BaLa2ZnO5 in I4/mcm by hybrid DFT (HSE06) → computed smallest valence-to-conduction band separation at the same k-point 4.91 eV
cubic double perovskite Ba2CaMoO6 by hybrid DFT (HSE06) → computed smallest valence-to-conduction band separation at the same k-point 3.51 eV